crystal & symmetry & theory & result \\
\hline
Rb$_{2}$Li$_{4}$PSb & Pmm2, #25 & hybrid DFT (HSE06) & crystal density 2.764 g/cm3; mean nearest-neighbour (NN) spacing 2.765 Å; a-axis length 4.543 Å; length of lattice vector b 7.063 Å; cell parameter along the c axis 6.580 Å; mean radius of the first coordination shell around the rubidium site 3.932 Å \\
ordered Cd$_{0.75}$Hg$_{0.25}$F$_{2}$ & Pm, #6 & DFT (r2SCAN) & crystal density 7.806 g/cm3; mean nearest-neighbour (NN) spacing 2.286 Å; a-axis length 5.870 Å; length of lattice vector b 3.581 Å; cell parameter along the c axis 6.981 Å; ∠(a, c) of the conventional cell 90.00 deg \\
Nb$_{4}$Rh$_{4}$SbAs$_{3}$ & P$\bar{4}$3m, #215 & DFT (r2SCAN) & crystal density 8.607 g/cm3; mean nearest-neighbour (NN) spacing 2.569 Å; a-axis length 6.018 Å; average of the 4 shortest interatomic distances from the As site 2.570 Å \\
TaCrMn & Imma, #74 & DFT (r2SCAN) & crystal density 11.69 g/cm3; mean nearest-neighbour (NN) spacing 2.550 Å; a-axis length 4.780 Å; length of lattice vector b 4.966 Å; cell parameter along the c axis 6.892 Å; average of the 6 shortest interatomic distances from the Cr site 2.421 Å \\